rhombohedral Zn2Sc3AlO8 in #166, biaxially strained by +2% in the (0001) plane by PET-MAD-S 1.6 (machine-learned potential) → atomic volume 11.5 Å³ per atom
tetragonal CdZn5Sb4 in #111 by PBEsol → atomic volume 25.3 Å³ per atom
hexagonal CdHgTe2 in #187, relaxed from P-6m2 by PET-MAD-S 1.6 (machine-learned potential) → atomic volume 34.5 Å³ per atom
TiTaWCo9 in P3m1 by PET-OMat-S (machine-learned potential) → ΔE_f -0.20 eV atom⁻¹
rhombohedral CrNbCN in #160, strained +4.5% in shear between [11-20] and [1-100] by PBE (remark: doubtful) → average electron speed at the Fermi level 3.732 10⁵ m/s, spin polarisation near the Fermi level -15.60 %
cubic HfAl2 in #227 by PET-OMat-S (machine-learned potential) → compression modulus 119 GPa
cubic La2ScGaO6 in #225, at p = 20 GPa by PBEsol → atomic volume 11.2 Å³ per atom
tetragonal LiInO2, (001) in-plane biaxial strain of +2.4%, no out-of-plane cell relaxation by RPBE (remark: doubtful) → m_h* (harmonic average over directions) 1.811 m0
orthorhombic GaAlPBi in #25 by PBEsol → calculated density 5.488 g/cm³, average nearest-neighbor distance 2.491 Å, unit cell dimension a 4.146 Å, cell length b 4.148 Å, c-axis length 5.924 Å, average nearest-neighbor distance at the 4-coordinate Bi site 2.673 Å
rhombohedral RbLaS2 in #166, (10-10) in-plane biaxial strain of +2.4%, no out-of-plane cell relaxation by HSE06@PBE → calculated E_g (direct) 3.872 eV
CaCu5-type SrCu5 in #191 by vdW-DF-cx (remark: doubtful) → N(E_F) 0.489 states/eV per atom
tetragonal Sr2LaNbO6 in #123 by MACE-MPA-0 (machine-learned potential) → atomic volume 16.5 Å³ per atom